| Compound | Symmetry | Method | Result |
|---|---|---|---|
| K4Ce3PuSe8 | R-3m | r2SCAN+rVV10 | maximum integrated spin magnetization within an atomic sphere 4.84 μ_B |
| Cd2(SO4)(OH)2 | C2/c | DFT-r2SCAN | minimum hydrogen–oxygen bond distance d_min 0.97 angstrom; minimum sulfur–oxygen bond distance d_min 1.48 angstrom; minimum cadmium–oxygen bond distance d_min 2.20 angstrom |
| FeRuRhSn | F-43m | DFT-r2SCAN | imaginary part of the dielectric constant due to interband transitions at 3 eV 17; imaginary part of the dielectric constant due to interband transitions at 5 eV 7.1 |
| K3GdF6 | P2_1/c | DFT-r2SCAN | stiffness coefficient c44 13.5 GPa; stiffness coefficient c55 9.9 GPa; stiffness coefficient c66 16.1 GPa; stiffness coefficient c15 0.0 GPa; stiffness coefficient c25 -1.7 GPa; stiffness coefficient c35 5.2 GPa |
| Cs3Ir2H9 | P6_3/mmc | DFT-r2SCAN | effective mass of conduction electrons within the a–b plane 4.0 m₀; electron effective mass along the c axis 0.90 m₀ |
| Zr4GeTe4 | C2/m | r2SCAN+rVV10 | density of states at the Fermi energy 0.41 per eV per atom |
| Li2BeCl4 | Pnma | r2SCAN + spin-orbit coupling | r2SCAN+SOC band gap 7.20 eV |
| FePt2 | Cmcm | DFT-r2SCAN | R at λ = 450 nm 62 %; R at λ = 550 nm 64 %; R at λ = 633 nm 66 %; R at λ = 650 nm 65 % |
| Pb3MnBr6Cl2 | C2/m | r2SCAN+U+rVV10 | magnitude of the Cl quadrupole coupling constant 13.7 MHz; position of the highest-frequency peak in the chlorine NQR spectrum 7.68 MHz |
| RbBrCl6 | C2/m | r2SCAN+rVV10 | average Bader charge of Rb 0.88 e; average Bader charge of Br 0.23 e; average Bader charge of Cl -0.18 e |
| Pd2PtZn2 | Cmmm | DFT-r2SCAN | density of states at the Fermi level with spin-orbit coupling 0.25 per eV per atom |
| NaLi3MnH6 | R-3m | DFT-r2SCAN | hole effective mass mh* in the (001) plane 42 m₀ |